Calculated properties

K3Ag3As2 (No. 166) was studied in HSE, where its G_VRH equals 10.30 GPa, its Hill Young's modulus E_H equals 26.98 GPa, its C11 equals 40.05 GPa, its C12 equals 11.33 GPa, its C13 equals 16.29 GPa and its C33 equals 46.58 GPa.

Within rigid-ion Morse (force field), Ba2SrMg3O6 (C2) is found to have a mean atomic volume of 16.7 Å3/atom.

the SrCa2Al(110) surface (No. 99) (film thickness 8.2 Å) was studied in rMS-RPBEl, where its DOS near E_F (about ±0.2 eV) equals 0.879 states/eV per atom.

Within r²SCAN, copper at the platinum position (Cu_Pt) in CaPt2O4 (No. 131) (1 out of 8) is found to have a DOS near E_F (about ±0.4 eV) of 0.589 states/eV per atom.

The neutral tin self-interstitial (Sn_i) in ordered Sn0.5Ge0.4375Si0.0625 (No. 156) (pure-element reservoirs, 48-atom supercell) was studied in SevenNet-0 (machine-learned potential), where its energy of formation equals 0.62 eV.

Within GGA-PBEsol, Y4O3 (No. 69) (remark: doubtful: it relaxed to a cell whose proportions differ from the given one's by over 8%) is found to have a mean atomic volume of 15.9 Å3/atom.

A 2D sheet of ZrSeTe (No. 8) (1-layer) was studied in HSEsol (remark: doubtful: this k-mesh is coarse for a metal), where its electron affinity (EA) equals 4.91 eV.

Within r²SCAN, the neutral sulfur vacancy (V_S) (next to 2 In and 1 Sc) in a sheet of ScInS3 (simulation box of 20 atoms) (remark: doubtful) is found to have an ionization potential (IP) of 6.53 eV.

The neutral silver vacancy (V_Ag) in Hf2AgZn2 (No. 127) (simulation box of 30 atoms) was studied in r²SCAN, where its DOS near E_F (about ±0.4 eV) equals 0.590 states/eV per atom.

Ta3Si5C8 (No. 156) was studied in DFT-LDA, where its DOS near E_F (about ±0.4 eV) equals 0.301 states/eV per atom.

Within HISS+SOC, the tetragonal zircon BiVO4(100) surface (film thickness 7.3 Å) is found to have an electron affinity (EA) of 4.05 eV.

Within GGA-PBEsol, a neutral H interstitial in In13Bi3 (Amm2) (32-atom cell) is found to have a max. displacement of host atoms of 0.429 angstrom.

Within optB88-vdW, the VPd2Au2(110) surface (No. 139) (film thickness 3.9 Å) (remark: doubtful: it includes the strain energy of another functional's geometry) is found to have a surface energy σ of 1.65 J/m².

A 2D sheet of Si2Se (No. 63) (1-layer) was studied in rVV10, where its theoretical band-gap energy equals 0.18 eV.

Zr5NiPt2 (No. 115) was studied in r²SCAN, where its mean atomic volume equals 18.7 Å3/atom.

Sr5Sn2 (C2/c) was studied in r²SCAN, where its formation energy per atom equals -0.60 eV/atom.